DFT results

Compound & Symmetry & Method & Result \\
\hline
orthorhombic LaGaO3 & Pnma & r²SCAN & electron effective mass along the a axis 0.40 m_e; electron effective mass along [010] 0.49 m_e; electron effective mass along c 0.58 m_e \\
LiTi$_{3}$O$_{6}$ (lithium titanium oxide) & Cm & r2SCAN+U & electron effective mass along [010] 1.6 m_e; electron effective mass m$_{e}$* at 31° from the (001) normal 13 m_e; electron effective mass along a direction 12° from [10$\bar{1}$] 38 m_e \\
C$_{12}$H$_{18}$S$_{6}$ & R$\bar{3}$ & r2SCAN+rVV10 & in-plane (ab) electron effective mass 6.8 m_e; electron effective mass along c 5.4 m_e \\
Ba2PdF6 & Cmce & r²SCAN & electron effective mass along c 17 m_e; electron effective mass along [010] 17 m_e \\
Li$_{2}$SrNpCl$_{8}$ (lithium strontium neptunium chloride) & P2/m & r2SCAN+rVV10 & electron effective mass along [010] 14 m_e; electron effective mass along a direction 7° from [10$\bar{1}$] 17 m_e \\
Ba$_{4}$Au$_{2}$AsP & P2/m & r2SCAN+rVV10 & electron effective mass m* along a direction tilted 4° from the reciprocal axis a* 0.29 m_e; electron effective mass along [010] 0.39 m_e; m$_{e}$* at 4° from c 0.41 m_e \\
BaAu2SiSe4 & I222 & r2SCAN+rVV10 & electron effective mass along the a axis 0.21 m_e; electron effective mass along [010] 0.27 m_e; electron effective mass along c 0.40 m_e \\
KCuGaF$_{6}$ (potassium copper gallium fluoride) & P2$_{1}$/c & r²SCAN & electron effective mass perpendicular to the ab plane 8.6 m_e; electron effective mass along [010] 39 m_e; electron effective mass along the a axis 47 m_e \\
CdAl$_{4}$S$_{7}$ (cadmium aluminum sulfide) & Pmn2$_{1}$ & r2SCAN+rVV10 & electron effective mass along the a axis 0.39 m_e; electron effective mass along [010] 0.42 m_e; electron effective mass along c 0.71 m_e \\
RbNaTiBr$_{6}$ (rubidium sodium titanium bromide) & P312 & r2SCAN+rVV10 & in-plane (ab) electron effective mass 8.5 m_e; electron effective mass along c 12 m_e \\
Cs$_{2}$NaMg$_{2}$H$_{7}$ (cesium sodium magnesium hydride) & I4/mmm & r2SCAN+rVV10 & in-plane (ab) electron effective mass 0.57 m_e; electron effective mass along c 1.3 m_e \\
C$_{8}$H$_{18}$N$_{4}$O$_{5}$ & C2 & r2SCAN+rVV10 & electron effective mass along [010] 1.5 m_e; electron effective mass along a direction 10° from [10$\bar{1}$] 1.9 m_e; electron effective mass along a direction 16° from [101] 2.6 m_e \\